Computed values

a near-interface Si vacancy at nitrided SiO2 on the polar faces of 4H-SiC (0.6 Å into the 4H-SiC from interface 1, the Si face, (0001), of 4H-SiC against nitrided SiO2, at a site bonded to 3 C + 1 N) was studied in TASK (remark: one site in one model; a metastable level in HSE06; a broken-symmetry spin state; the same calculation in HSE06 missed its lab check), where its thermodynamic charge-state transition energy (-1/-2) measured from the valence band top of 4H-SiC equals 1.60 eV.